Formula; System; Method; Remark; LTC at 300 K with a 20 nm boundary MFP [W/(m K)]; LTC at 300 K with a 100 nm boundary MFP [W/(m K)]; LTC at 300 K with a 1000 nm boundary MFP [W/(m K)]
4H-SiC; hafnium at the carbon position, 4H crystal, +2 charged defects at 1E20 cm^-3, Hf relaxes away from the C h-site, interstitial-like with an adjacent vacancy, no scattering by free electrons or holes, direction-averaged; HSE06 (partly with r2SCAN force constants) + T-matrix and Boltzmann transport; "the same calculation in r2SCAN missed its lab check on dopants that give free carriers; the defect's scattering is probably a little low; from a small supercell, whose images affect the defect strongly"; 19.4; 32.4; 45.3